DFT results

Within DFT-PBEsol, SrAl2SnSi (space group I4mm) is found to have a phonon-limited resistivity at 300 K of 34.2 μΩ cm.
KNdSe2 (space group R-3m) was studied in DFT-PBEsol, where its largest spin moment on one atom equals 3.071 μB.
Within DFT-PBEsol, HfNbPd (space group P4/nmm) (at the lattice parameters of HfNbAg) is found to have a resistivity from phonons at 300 K (in the basal plane) of 27.04 μΩ cm, a resistivity from phonons at 300 K (along c) of 28.84 μΩ cm, an electron-phonon coupling constant λ of 0.419 and an electrons' mean free path at 300 K of 4.984 nm.
Ba2TiMnSe6 (space group P-3m1) ((0001)-plane biaxial strain: +1.5%) was studied in DFT-HSE06 (remark: not the ground state), where its density of states within about 0.2 eV of the Fermi level equals 0.100 states/eV per atom, its spin polarisation near the Fermi level equals 88.07 %, its largest spin moment on one atom equals 3.702 μB, its energy relative to the unstrained cell equals 2.895 meV/atom and its mean in-plane stress, positive in tension equals 1.214 GPa.
In3Ga2Al2P7 (space group I-4m2) was studied in DFT-PBEsol, where its elastic constant C13 equals 58.91 GPa, its elastic constant C33 equals 113.2 GPa, its elastic constant C44 equals 51.64 GPa, its Poisson's ratio (Hill average) equals 0.278, its Vickers hardness (empirical estimate) equals 6.074 GPa and its longitudinal speed of sound in a polycrystal equals 5.713 km/s.
CdZn3SeTe3 (space group Amm2) was studied in DFT-r2SCAN, where its formation energy equals -0.62 eV/atom.
Within PBEsol on HSE06 bands + SOC, Zn2SeTe (space group P-4m2) (remark: doubtful) is found to have a hole mobility at 300 K (in the basal plane) of 158.1 cm²/(V s), a hole mobility at 300 K (along c) of 95.07 cm²/(V s), a hole mobility at 300 K (along the stress) of 95.07 cm²/(V s) and a hole mobility at 300 K (across the stress, on average) of 158.1 cm²/(V s).
Within DFT-HSE06, HgZnSe2 (space group I-42d) is found to have a volume of 26.1 Å³/atom.
Within DFT-HSE06, molybdenum tetraboride (space group P6_3/mmc) is found to have a computed band gap of 0.00 eV.
GaAlNP (space group R3m) (P = 4 GPa) was studied in DFT-PBEsol, where its volume equals 14.9 Å³/atom.
Within GW (G0W0@HSE06), rock-salt yttrium(III) nitride (uniaxial [001] strain of -1.5%) is found to have a computed band gap of 1.04 eV. In experiments on unstrained YN (Fm-3m), the band gap is 1.5 eV.
Within DFT-HSE06, MgScRhSn (space group F-43m) (remark: doubtful) is found to have a mean Fermi velocity of 7.678 10⁵ m/s.
Hf2FeCoAl8 (space group I4/mmm) was studied in MS0, where its volume equals 15.2 Å³/atom.
Within MACE-MPA-0 (machine-learned potential), Ba2NbSnO6 (space group P4/mmm) is found to have a volume of 14.8 Å³/atom.
CaB2Se4 (space group Cccm) (at the lattice parameters of CaB2S4) was studied in DFT-r2SCAN, where its computed band gap equals 1.38 eV.
KSnClI2 (space group P2_1/m) was studied in rVV10, where its density equals 4.161 g/cm³, its mean distance to the nearest neighbour equals 2.945 Å, its lattice constant a equals 8.905 Å, its lattice constant b equals 4.711 Å, its lattice constant c equals 8.908 Å and its β of the conventional cell equals 107.3 °.